Simulation summary

- HfTiCu [P4/mmm]: HSE E_f -0.09 eV atom⁻¹
- Ca2Rh6GaSnGe2 [P-6m2]: GGA-PBEsol E_f -0.64 eV atom⁻¹
- MgYSn2 [P4/mmm]: DFT-LDA E_f -0.58 eV atom⁻¹
- CaCO3 [Imm2]: AM05 (remark: doubtful: it includes the strain energy of another functional's geometry) E_f -2.22 eV atom⁻¹; vs measured: CaCO3 (marble (calcite), R-3c): formation enthalpy = -1207 kJ/mol, or -2.502 eV/atom (298 K)